Computed values

## BaPbZrSnO6 in Pmm2, No. 25
DFT (LDA) results
E_f: -2.73 eV per atom

## Fe2CoNi2 in Cm, No. 8, manganese-for-iron substitution (next to 2 Co, 4 Fe and 6 Ni), with 7.14% manganese
DFT-PBE results
remark: doubtful: the average over energy may be far from the value at the Fermi level itself, and can even change the other way
density of states N(E) averaged over approximately E_F ± 0.4 eV: 1.064 states/eV per atom

## C11b niobium disilicide in I4/mmm, No. 139
DFT-PBEsol results
density of states N(E) averaged over approximately E_F ± 0.4 eV: 0.342 states/eV per atom

## SnC in Fm-3m, (001) surface, 9.5 Å film
DFT-PBE results
remark: doubtful
density of states N(E) averaged over approximately E_F ± 0.2 eV: 0.466 states/eV per atom

## GeSb2Se2Te2 in Cm, sheet, 1 layer
DFT-PBE results
calculated electronic band gap: 0.27 eV

## ordered GaP0.5Sb0.5 (11-20) surface in R3m, No. 160, film thickness 6.2 Å
DFT-PBE results
valence band maximum below the vacuum level: 4.91 eV

## wurtzite gallium phosphide (10-10) surface in P6_3mc, No. 186, film thickness 6.6 Å
PBE+D3(BJ) results
CBM depth below vacuum: 3.72 eV
measured: GaP (F-43m): electron affinity 4 eV (300 K)

## iron(III) niobate (FeNbO4) in Cmmm, No. 65, (010)-oriented surface, film thickness 13.4 Å
SevenNet-0 (machine-learned potential) results
remark: not the ground state
surface formation energy: 0.32 J/m²

## chalcopyrite CuBS2
DFT-PBE results
remark: doubtful: it includes the strain energy of another functional's geometry
E_f: -0.34 eV per atom

## cesium bifluoride (CsHF2), slab cut parallel to the (100) plane, about 9 Å thick, orientation given in the ordered crystal's axes, with bromine in place of the outermost fluorine
revTPSS results
CBM depth below vacuum: 1.87 eV

## HfTiN2 in P4/mmm, neutral N vacancy (next to 4 Hf and 2 Ti), 32-atom cell, from the pure elements
DFT-r2SCAN results
remark: doubtful: it includes the strain energy of another functional's geometry
energy of formation: 3.82 eV

## α-germanium telluride (11-20) surface in R3m, No. 160, film thickness 12.5 Å
SCAN results
remark: doubtful: it includes the strain energy of another functional's geometry
surface formation energy: 0.31 J/m²

## ordered Ge0.5Si0.5O2 (110) surface in C222_1, No. 20, film thickness 5.0 Å
DFT-PBEsol results
surface formation energy: 0.59 J/m²

## ordered Hg0.5Zn0.5Te in P6_3mc, No. 186, neutral zinc vacancy, vs. pure elements, 32 atoms/cell
DFT-r2SCAN results
remark: doubtful
energy of formation: 2.06 eV

## 1T-titanium disulfide, neutral titanium self-interstitial, +1.5% biaxial (0001) strain, 27-atom supercell, S-rich conditions
rSCAN results
remark: doubtful: it includes the strain energy of another functional's geometry
energy of formation: 1.66 eV

## Pt2GeSi, (100) film, about 10 Å thick ({110} on the underlying tetragonal axes), with Pb for the outermost Ge
DFT-PBEsol results
density of states N(E) averaged over approximately E_F ± 0.2 eV: 0.279 states/eV per atom